First-principles data

According to DFT (PBEsol), a neutral P antisite on the Al site (P(Al)) (3-fold site) in rhombohedral Al2B2P3Sb (#160) (32-atom cell, chemical potentials of the pure elements) has a defect formation energy of 2.1 eV.
At the DFT (PBEsol) level, a neutral Ti antisite on the Sc site (Ti(Sc)) in tetragonal Ir9Ti2Sc (#123) (48-atom cell, chemical potentials of the pure elements) shows a defect formation energy of -0.6 eV.
According to revTPSS, a neutral vacant Cs site (Va(Cs)) in trigonal CrMgCs2H6 (#164) (30-atom cell, chemical potentials of the pure elements) (remark: doubtful: it includes the strain energy of another functional's geometry) has a defect formation energy of 1.0 eV.
At the SevenNet-l3i5 (machine-learned potential) level, a neutral H interstitial in YNi12 (I4/mmm) (26-atom cell, from the pure elements) shows a defect formation energy of -0.3 eV.
At the PET-OMat-S (machine-learned potential) level, a neutral S vacancy in PtS2 (Fd-3m) (24-atom cell, S-rich) shows a defect formation energy of 1.8 eV.
According to PET-OMat-S (machine-learned potential), a neutral vacant Te site (Va(Te)) (site 1 of 8) in monoclinic Hg2Cd5MgTe8 (#6) (32-atom cell, chemical potentials of the pure elements) has a defect formation energy of 0.1 eV.
According to OFR2, a neutral vacant O site (Va(O)) in trigonal Ru2PbO6 (#162) (27-atom cell, chemical potentials of the pure elements) (remark: doubtful: it includes the strain energy of another functional's geometry) has a defect formation energy of 3.0 eV.
According to DFT (r2SCAN), a neutral O interstitial (O(i)) in tetragonal Al3In2N5 (#119) (50-atom cell, chemical potentials of the pure elements) has a defect formation energy of 0.5 eV.
At the DFT (PBEsol) level, a neutral Cu antisite on the Si site (Cu(Si)) in hexagonal Cu4Sc3Si2 (#189) (27-atom cell, chemical potentials of the pure elements) shows a defect formation energy of 1.9 eV.
At the r2SCAN+rVV10 level, a neutral C interstitial in Ba2ScPbO6 (Fm-3m) (30-atom cell, from the pure elements) shows a defect formation energy of -2.9 eV.
At the DFT (r2SCAN) level, the neutral Pd self-interstitial (Pd(i)) in hexagonal Al2Pd4YLa (#187) (32-atom cell, chemical potentials of the pure elements) shows a defect formation energy of -0.5 eV.
At the BEEF-vdW level, a neutral O interstitial (O(i)) in tetragonal SnRu2Zr (#123) (32-atom cell, chemical potentials of the pure elements) (remark: doubtful: it includes the strain energy of another functional's geometry) shows a defect formation energy of -0.3 eV.